DFT results

B3LYP-D4/C-PCM with no outer waters gives In(H₂P₂O₇)(H₂O)₅⁺ (aq) (octahedral, singlet, ligand bound by 1 phosphoryl O, protonated at phosphoryl O ×2; ligand, in any protonation state: pyrophosphate) a bond length from In to the ligand's phosphoryl O of 2.097 Å, a minimum In–O(H2O) bond distance of 2.186 angstrom and a longest In–water bond distance of 2.232 angstrom. B3LYP-D4/C-PCM with no outer waters gives aqueous-phase [In(H₂PO₄)(H₂O)₅]2+ (octahedral, singlet, ligand bound by 1 phosphoryl O, protonated at phosphoryl O ×2; ligand, in any protonation state: phosphate) a bond length from In to the ligand's phosphoryl O of 2.123 Å, a minimum In–O(H2O) bond distance of 2.202 angstrom and a longest In–water bond distance of 2.230 angstrom.